First-principles data

Formula & Space group & System & Theory & Average volume per atom [Å³ per atom] \\
\hline
Li$_2$TaSbO$_6$ & P4/m & P = 12 GPa & DFT-PBE & 10.8 \\